Calculated properties

cobalt substituting for Si at the Σ9 (221)[1-10] symmetric tilt grain boundary in fluorite CoSi₂ (0.79 solute atoms per nm²) was studied in r2SCAN (remark: a lower, rearranged form isn't counted), where its d_min(Co-Si) equals 2.31 Å, its nearest-neighbor Co-Co distance (shortest) equals 2.61 Å, its q_Bader(Co solute) equals 0.05 e and its expansion normal to the boundary relative to the clean boundary equals -0.03 Å.